Simulation summary

Calculations on an O atom (neighbours Ga at 2.00 Å (which has 6 O), In at 2.09 Å (6 O), In at 2.14 Å (6 O), In at 2.24 Å (6 O)) in In-Ga-O in the amorphous phase (In:Ga at. ratio 2:1) (defect-free quenched configuration #3, spectral broadening 1 eV, measured ZnO peak used as the energy calibration standard) with r2SCAN with half a core hole (remark: such values missed their lab check; a learned potential made the glass) yield an O K-edge absorption onset at a cross section of 0.25 Mb of 531.98 eV, a spectral centroid E_c of the oxygen K-edge absorption in the range 528 to 548 eV of 539.04 eV, an O K-edge XAS peak position (1st of 2 peaks) of 533.8 eV and an O K-edge absorption peak energy (2nd of 2 peaks) of 540.8 eV.
Calculations on an O atom (neighbours Ga at 1.91 Å (which has 4 O), Ga at 1.93 Å (4 O), Ga at 2.00 Å (4 O); 2.1 Å from the defect) at an O vacancy (charge +2; the missing O was bonded to 3 Ga; nearest metals Ga at 1.9 Å, Ga at 2.8 Å, Ga at 2.9 Å, Ga at 3.1 Å and Ga at 3.6 Å) in Ga-Zn-O in the amorphous phase (Ga:Zn at. ratio 5:1) (1 eV broadening, energies calibrated against the measured ZnO peak) with r2SCAN with half a core hole (remark: such values missed their lab check; a learned potential made the glass; includes a lasting rearrangement of the glass) yield an O K-edge absorption onset at a cross section of 0.25 Mb of 532.58 eV, a spectral centroid E_c of the oxygen K-edge absorption in the range 528 to 548 eV of 538.81 eV, an O K-edge XAS peak position (1st of 2 peaks) of 534.2 eV and an O K-edge absorption peak energy (2nd of 2 peaks) of 541.8 eV.
Calculations on an O atom (neighbours Ga at 1.87 Å (which has 4 O), Zn at 1.95 Å (4 O), Zn at 2.01 Å (4 O), Zn at 2.05 Å (4 O)) in Ga-Zn-O in the amorphous phase (Ga:Zn at. ratio 1:2) (defect-free quenched configuration #1, spectral broadening 1 eV, measured ZnO peak used as the energy calibration standard) with r2SCAN with half a core hole (remark: such values missed their lab check; a learned potential made the glass) yield an O K-edge absorption onset at a cross section of 0.25 Mb of 532.86 eV, a spectral centroid E_c of the oxygen K-edge absorption in the range 528 to 548 eV of 539.01 eV, an O K-edge XAS peak position (1st of 2 peaks) of 538.2 eV and an O K-edge absorption peak energy (2nd of 2 peaks) of 541.8 eV.
With r2SCAN with a full core hole, we obtain for an O atom (neighbours Zn at 1.95 Å (which has 4 O), In at 2.10 Å (5 O), In at 2.16 Å (6 O), In at 2.28 Å (6 O)) in In-Zn-O in the amorphous phase (In:Zn at. ratio 2:1) (defect-free quenched configuration #3, spectral broadening 1 eV, measured ZnO peak used as the energy calibration standard) (remark: such values missed their lab check; a learned potential made the glass) an O K-edge absorption onset at a cross section of 0.25 Mb of 531.74 eV, a spectral centroid E_c of the oxygen K-edge absorption in the range 528 to 548 eV of 538.36 eV, an O K-edge XAS peak position (1st of 3 peaks) of 533.6 eV, an O K-edge absorption peak energy (2nd of 3 peaks) of 536.7 eV and an energy of the 3rd of 3 absorption maxima at the oxygen K edge of 546.6 eV.
Calculations on an O atom (neighbours Zn at 1.93 Å (which has 4 O), Zn at 1.96 Å (4 O), Zn at 1.99 Å (5 O), Zn at 2.10 Å (5 O)) in Ga-Zn-O in the amorphous phase (Ga:Zn at. ratio 1:5) (defect-free quenched configuration #3, spectral broadening 1 eV, measured ZnO peak used as the energy calibration standard) with r2SCAN with a full core hole (remark: such values missed their lab check; a learned potential made the glass) yield an O K-edge absorption onset at a cross section of 0.25 Mb of 531.98 eV, a spectral centroid E_c of the oxygen K-edge absorption in the range 528 to 548 eV of 538.72 eV, an O K-edge XAS peak position (1st of 3 peaks) of 534.8 eV, an O K-edge absorption peak energy (2nd of 3 peaks) of 537.9 eV and an energy of the 3rd of 3 absorption maxima at the oxygen K edge of 546.8 eV.
With r2SCAN with half a core hole, we obtain for an O atom (neighbours Ga at 1.84 Å (which has 4 O), Ga at 1.87 Å (4 O), Zn at 1.95 Å (4 O)) in Ga-Zn-O in the amorphous phase (Ga:Zn at. ratio 1:1) (defect-free quenched configuration #2, spectral broadening 1 eV, measured ZnO peak used as the energy calibration standard) (remark: such values missed their lab check; a learned potential made the glass) an O K-edge absorption onset at a cross section of 0.25 Mb of 532.98 eV, a spectral centroid E_c of the oxygen K-edge absorption in the range 528 to 548 eV of 539.06 eV, an O K-edge XAS peak position (1st of 3 peaks) of 534.9 eV, an O K-edge absorption peak energy (2nd of 3 peaks) of 536.6 eV and an energy of the 3rd of 3 absorption maxima at the oxygen K edge of 538.1 eV.
Calculations on an O atom (neighbours Ga at 1.84 Å (which has 4 O), Ga at 1.89 Å (5 O), Zn at 1.94 Å (4 O)) in amorphous phase of In-Ga-Zn-O with 2:3:1 cation stoichiometry (defect-free quenched configuration #3, spectral broadening 1 eV, measured ZnO peak used as the energy calibration standard) with LAK with a full core hole on r2SCAN geometries (remark: such values missed their lab check; a learned potential made the glass) yield an O K-edge absorption onset at a cross section of 0.25 Mb of 532.59 eV, a spectral centroid E_c of the oxygen K-edge absorption in the range 528 to 548 eV of 538.77 eV, an O K-edge XAS peak position (1st of 2 peaks) of 535.4 eV and an O K-edge absorption peak energy (2nd of 2 peaks) of 546.4 eV.
With LAK with a full core hole on r2SCAN geometries, we obtain for an O atom (neighbours Zn at 2.00 Å (which has 4 O), In at 2.09 Å (5 O), In at 2.21 Å (6 O), Zn at 2.33 Å (5 O)) in In-Zn-O in the amorphous phase (In:Zn at. ratio 1:2) (defect-free quenched configuration #1, spectral broadening 1 eV, measured ZnO peak used as the energy calibration standard) (remark: such values missed their lab check; a learned potential made the glass) an O K-edge absorption onset at a cross section of 0.25 Mb of 531.30 eV, a spectral centroid E_c of the oxygen K-edge absorption in the range 528 to 548 eV of 538.31 eV, an O K-edge XAS peak position (1st of 4 peaks) of 533.3 eV, an O K-edge absorption peak energy (2nd of 4 peaks) of 537.5 eV, an energy of the 3rd of 4 absorption maxima at the oxygen K edge of 539.9 eV and a position of the 4th of 4 absorption peaks at the O K edge of 545.9 eV.
With LAK with a full core hole on r2SCAN geometries, we obtain for an O atom (neighbours Ga at 1.83 Å (which has 4 O), Zn at 2.00 Å (4 O), In at 2.11 Å (5 O); 2.72 Å from the defect) at an O vacancy (charge 0; the missing O was bonded to 2 In and 2 Zn; nearest metals Zn at 1.8 Å, In at 1.9 Å, Zn at 2.1 Å, In at 2.4 Å and Ga at 3.4 Å) in amorphous In-Ga-Zn oxide (In:Ga:Zn = 4:2:3) (1 eV broadening, energy scale calibrated to ZnO's measured peak) (remark: such values missed their lab check; a learned potential made the glass) an O K-edge absorption onset at a cross section of 0.25 Mb of 530.98 eV, a spectral centroid E_c of the oxygen K-edge absorption in the range 528 to 548 eV of 538.87 eV, an O K-edge XAS peak position (1st of 5 peaks) of 534.4 eV, an O K-edge absorption peak energy (2nd of 5 peaks) of 538.1 eV, an energy of the 3rd of 5 absorption maxima at the oxygen K edge of 539.8 eV and a position of the 4th of 5 absorption peaks at the O K edge of 542.4 eV.
With LAK with a full core hole on r2SCAN geometries, we obtain for an O atom (neighbours Zn at 1.95 Å (which has 4 O), Zn at 1.96 Å (4 O), In at 2.10 Å (3 O), In at 2.51 Å (5 O); 2.86 Å from the defect) at an O vacancy (charge 0; the missing O was bonded to 1 In and 2 Zn; nearest metals In at 1.2 Å, Zn at 1.8 Å, Zn at 1.8 Å, In at 3.4 Å and Zn at 3.5 Å) in amorphous In-Zn oxide (In:Zn = 1:1) (1 eV broadening, energy scale calibrated to ZnO's measured peak) (remark: such values missed their lab check; a learned potential made the glass) an O K-edge absorption onset at a cross section of 0.25 Mb of 531.50 eV, a spectral centroid E_c of the oxygen K-edge absorption in the range 528 to 548 eV of 538.41 eV, an O K-edge XAS peak position (1st of 5 peaks) of 532.7 eV, an O K-edge absorption peak energy (2nd of 5 peaks) of 534.4 eV, an energy of the 3rd of 5 absorption maxima at the oxygen K edge of 536.9 eV and a position of the 4th of 5 absorption peaks at the O K edge of 543.6 eV.
With r2SCAN with half a core hole, we obtain for an O atom (neighbours Ga at 1.91 Å (which has 5 O), Ga at 2.00 Å (5 O), In at 2.10 Å (5 O)) in In-Ga-O in the amorphous phase (In:Ga at. ratio 1:2) (defect-free quenched configuration #3, spectral broadening 1 eV, measured ZnO peak used as the energy calibration standard) (remark: such values missed their lab check; a learned potential made the glass) an O K-edge absorption onset at a cross section of 0.25 Mb of 531.75 eV, a spectral centroid E_c of the oxygen K-edge absorption in the range 528 to 548 eV of 539.12 eV, an O K-edge XAS peak position (1st of 5 peaks) of 533.3 eV, an O K-edge absorption peak energy (2nd of 5 peaks) of 534.8 eV, an energy of the 3rd of 5 absorption maxima at the oxygen K edge of 538.1 eV and a position of the 4th of 5 absorption peaks at the O K edge of 540.7 eV.
With r2SCAN with a full core hole, we obtain for an O atom (neighbours Ga at 1.93 Å (which has 5 O), Zn at 2.08 Å (5 O), In at 2.18 Å (6 O), In at 2.34 Å (6 O)) in amorphous phase of In-Ga-Zn-O with 3:1:1 cation stoichiometry (defect-free quenched configuration #7, spectral broadening 1 eV, measured ZnO peak used as the energy calibration standard) (remark: such values missed their lab check; a learned potential made the glass) an O K-edge absorption onset at a cross section of 0.25 Mb of 531.77 eV, a spectral centroid E_c of the oxygen K-edge absorption in the range 528 to 548 eV of 538.72 eV, an O K-edge XAS peak position (1st of 5 peaks) of 533.8 eV, an O K-edge absorption peak energy (2nd of 5 peaks) of 536.8 eV, an energy of the 3rd of 5 absorption maxima at the oxygen K edge of 539.3 eV and a position of the 4th of 5 absorption peaks at the O K edge of 541.1 eV.